Computed values

| compound | space group | case | theory | result |
|---|---|---|---|---|
| GaNiCoAs | #31 | (001) facet | r²SCAN | E_surf 1.64 J m-2 |
| MoTaSe₄ | #59 | - | r2SCAN+rVV10 | maximum local magnetic moment 0.35 Bohr magnetons; magnetization 0.00 T; energetic preference for ferromagnetism over the lowest-lying alternative ordering -25.9 meV per magnetic atom |
| K6Ag6BrF23 | Cm | - | an optimally tuned hybrid (PBE-based) | tuned SR EXX fraction 48.4 %; spread of the Wannier function used for tuning 5.08 Å² |
| Cd3BeTe4 | I-42m | - | HSE | calculated energy gap 1.99 eV |
| MoScMnO₄ | #74 | - | r2SCAN+U | stabilisation energy of the lowest-energy order found (collinear or non-collinear) with respect to the candidate's own magnetic order 1.5 meV per magnetic atom; energy gain of noncollinear order at fixed geometry 1.6 meV per magnetic atom; angle between the nearest non-collinear spins 144 °; energy lowering from the most stable collinear to a non-collinear spin structure 1.4 meV per magnetic atom; noncoplanar energy gain ΔE vs. the lowest collinear or coplanar spin arrangement 0.0 meV per magnetic atom; EFM − E_min (minimum over collinear and non-collinear orders) 84 meV per magnetic atom |
| CaK₆Si₈ | #205 | NSP calculation | r²SCAN | V/N 35.7 Å³/atom |
| MnGeO₄ | #31 | - | r²SCAN | V/N 9.3 Å³/atom |
| K₄PbO₅ | #2 | (011) facet | r²SCAN | E_surf 0.36 J m-2 |